| Compound | Space group | Case | Functional | Remark | Result |
|---|---|---|---|---|---|
| first transition state in the aqueous cleavage of the Ge-Ge bond of GeH(GeH3)2-GeH3 (a cluster model of germanium) by F⁻ | - | 3 further explicit waters, etchant at 1 mol/L, direct path with no adduct; at this point: Ge-F forms and Ge-Ge breaks | ωB97M-V/SMD//B3LYP-D4 | - | Ge-Ge Wiberg bond order (bond to the leaving group) 0.06; intrinsic atomic orbital charge on the central Ge 0.58 e; intrinsic atomic orbital charge on the leaving Ge -0.39 e; Ge-F Wiberg bond order (forming bond) 0.53 |
| hexagonal Ru | P63/mmc, #194 | B(i) migration, at the highest-energy saddle point for 3D diffusion, B coordinated by 6 Ru | r²SCAN | - | Bader charge of B 0.53 e; Bader volume of B 5.2 Å³ |
| amorphous InGaZnO4 | - | Ga atom (bonded to 5 O; 3.41 Å from the defect) at interstitial H (charge -1; as H on metal; nearest metals Zn at 1.6 Å, Zn at 1.8 Å, In at 2.7 Å, In at 2.7 Å and Zn at 3.2 Å) | LAK on r²SCAN geometries | such values missed their lab check; a learned potential made the glass; usually not the lowest form at this charge; includes a lasting rearrangement of the glass; the sign means little, as η is near 1 | quadrupole coupling C_Q of ⁷¹Ga 8.3 MHz |
| (Al + F)-doped rutile TiO2 (8-f.u. cell, 1 Ti replaced with Al, 1 O replaced with F) | - | SnO2-clamped (110) epitaxial film, most stable arrangement identified, space group P1, ideal rutile axis convention with a ≤ b, fixed-strain monodomain values at 0 K | GGA-PBEsol | the same calculation in r2SCAN+rVV10 missed its lab check; the cell is polar, so this may be a frozen ferroelectric's response; r2SCAN+rVV10 missed a lab check of how strain shifts anatase's soft mode; undoped rutile TiO2 comes out much too soft | polarization induced by 1 MV/cm (normal to the film, in the softer sense) 3.51 μC/cm²; energy density stored at 1 MV/cm (normal to the film, in the softer sense) 1.79 J/cm³ |
| fluorinated bixbyite In2O3(111) at a bridging F coverage of 3.4 nm⁻² | - | surface In atom (bonded to 5 O; 1.5 Å below the surface's top heavy atom; one of 6 alike) | r²SCAN ΔSCF on r²SCAN+rVV10 geometries | its lab check passed, but had no case like this; its calibration, in a metal, may not carry over | core-level In 3d5/2 binding energy (from the vacuum level, calibrated to one measured line) 450.27 eV |
| interstitial H in amorphous In-Ga-Zn oxide (In:Ga:Zn = 3:1:1) | - | 168-atom sample no. 1, Fermi level at the conduction band minimum, against ½H2 | HSE | a learned potential made the glass; not checked against measurements; includes a lasting rearrangement of the glass | formation energy at the most stable site (charge -1, as a hydroxyl beside two trapped electrons) 0.03 eV |
| bare InAs(110) facet | - | reaction MoO2Cl2 → MoO2Cl* + Cl* (dissociative adsorption), surface supercell of 1.57 nm² | rev-vdW-DF2//r²SCAN+rVV10 | r2SCAN+rVV10 missed its lab check on barriers | activation barrier (from the adsorbed state) 0.21 eV; transition-state energy (relative to the separated reactants) -0.95 eV; reverse barrier 0.51 eV |
| the reaction CH2CHCH* → CH2CCH* + H* on Cu(111) | - | - | RPBE//rev-vdW-DF2 | - | activation barrier from the adsorbed reactant 1.27 eV |
| aqueous conversion of [Ti(C2H4NO2)2(OH)2] (distorted octahedral, singlet, ligand bound by 2 amine N and 2 carboxyl O) to [TiO(C2H4NO2)2] (square pyramidal, singlet, ligand bound by 2 amine N and 2 carboxyl O) | - | balanced by liquid water; ligand, in any protonation state: glycinate | ωB97M-V/SMD//B3LYP-D4 with no outer waters | not checked against measurements | standard Gibbs energy change at 25 °C 24.9 kJ/mol |
| β-Si3N4 | P63/m, #176 | oxygen interstitial defect paired with an oxygen interstitial defect, charge -1, spin 1/2, about C1 symmetry, nucleus: O with 2 Si at 1.64 to 1.69 Å, part of the defect, 2.24 Å from the atom with the most spin | HSE | - | principal ¹⁷O hyperfine value (smallest in size) -16.7 MHz; principal ¹⁷O hyperfine value (middle in size) -17.0 MHz; principal ¹⁷O hyperfine value (largest in size) -62.3 MHz; core-polarization part of the isotropic ¹⁷O hyperfine coupling 12.0 MHz |
| the gas-phase reaction WOF4(NMe3) → WOF4 + NMe3 | - | - | ωB97M(2)//PBE0-D3(BJ) | this method missed its lab check | bond dissociation enthalpy at 298 K 120.0 kJ/mol |
| reaction of [VO2(H2O)4]⁺ with C2H5NO2 in water to give [VO(C2H5NO2)(OH)2(H2O)2]⁺ and H2O | - | ligand, in any protonation state: glycinate | ωB97M-V/SMD//B3LYP-D4 with 12 explicit outer waters plus a DLPNO-CCSD(T) correction found without them | not checked against measurements, and ωB97M-V/SMD's mean absolute error on binding constants is 1.8 log units | log10 of the equilibrium constant at 25 °C -4.5 |
| Li/Hf co-substituted wurtzite GaN with cation-site fractions of 2.08% Li and 4.17% Hf | - | unstressed single-domain crystal, disorder represented by a single Ga45Hf2LiN48 quasirandom cell | DFT-LDA | the same calculation in r2SCAN+rVV10 missed its lab check | piezoelectric constant d33 3.6 pm/V; piezoelectric constant d31 -1.8 pm/V; piezoelectric constant d15 -3.5 pm/V; piezoelectric constant d33,f of a clamped film (along c) 2.59 pm/V |
| product complex of the gas-phase ligand exchange Pt(acac)2 + Zn(C2H5)2 → Pt(C2H5)(acac) + Zn(C2H5)(acac) | - | singlet; acac: acetylacetonate | r²SCAN-D4//ωB97X-D3(BJ) | not checked against measurements | enthalpy at 298 K relative to the separated reactants -123.8 kJ/mol |
| gaseous BFI2 | - | name: fluorodiiodoborane | ωB97X-D3(BJ) | - | harmonic wavenumber (mode 1 of 6 in ascending order) 117 cm-1; harmonic wavenumber (mode 2 of 6 in ascending order) 268 cm-1; harmonic wavenumber (mode 3 of 6 in ascending order) 354 cm-1; harmonic wavenumber (mode 4 of 6 in ascending order) 421 cm-1; harmonic wavenumber (mode 5 of 6 in ascending order) 798 cm-1; harmonic wavenumber (mode 6 of 6 in ascending order) 1314 cm-1 |
| a-In–Ga–Zn–O with cation ratio In:Ga:Zn = 2:1:2 | - | Ga atom (bonded to 4 O; 2.76 Å from the defect) at an O vacancy holding two H (charge +2; as one H on metal and a hydroxyl; the missing O was bonded to 1 In, 1 Ga and 2 Zn; nearest metals Zn at 1.8 Å, Zn at 2.0 Å, Ga at 2.2 Å, In at 2.9 Å and Zn at 3.3 Å) | HSE06 on r²SCAN geometries | such values missed their lab check; a learned potential made the glass | quadrupole coupling C_Q of ⁷¹Ga -13.8 MHz |
| Σ43 (335)[1-10] symmetric tilt grain boundary in CsCl-type RhAl | - | - | RPBE | not checked against measurements | work of separation 2.66 J/m² |
| SiHBr3_ads → SiHBr2_ads + Br_ads on silicon-terminated TaSi2(10-12) | - | - | harmonic transition-state theory on RPBE//rev-vdW-DF2 | a lower path, on which other bonds change too, may exist | log10 of the backward rate constant in s⁻¹ (300 °C, per site at unit coverages) 2.3; log10 of the reaction probability per collision from the gas (300 °C) -10.7 |
| CH3C(CH)CH3 adsorbate on γ-phase TiAl(110) with Al termination | - | - | rev-vdW-DF2 | this method missed its lab check | formation energy (against CH4(g) and H2(g)) 3.01 eV |
| interstitial H in amorphous In-Ga-Zn-O with an In:Ga:Zn atomic ratio of 3:2:1 | - | mean of 8 sites, hydroxyl O bonded to 2 In + 1 Ga, EF = E_CBM, relative to ½H2 | HSE | a learned potential made the glass; not checked against measurements | formation energy (charge +1) -0.79 eV |
| gaseous Ru(allyl)I | - | name: (allyl)iodoruthenium | ωB97M-V without VV10//ωB97X-D3(BJ) | - | dipole moment 5.04 D |
| single Cl-for-Ni substitution 4.3 Å under the terminating Al plane of NiAl(100) | - | - | r²SCAN+rVV10 on rescaled rev-vdW-DF2 geometries | the same calculation in rev-vdW-DF2 missed its lab check on pure metals; the clean slab may be magnetic | substitution energy (Cl taken from gaseous HCl minus ½ H2, Ni returned to ferromagnetic solid Ni) 4.55 eV |
| otherwise H-covered Si(110) | - | band of the symmetric Si-Cl stretch of Cl bonded to Si (mixed with the Si-Si stretch of Si bonded to three Cl and Si; one mode per cell) at the reacting site after the step SiHCl3(g) → SiCl3* + H* (at two bonded surface atoms (bare Si and bare Si)), 1.3 nm² cell | rev-vdW-DF2 | the product may have lower forms | mean length of the stretching bonds 2.070 Å |
| dissociation of SbOCl3 into SbCl3 and O in the gas phase | - | - | CCSD(T)//ωB97X-D3(BJ) | not checked against measurements | bond dissociation energy at 0 K 2.46 eV |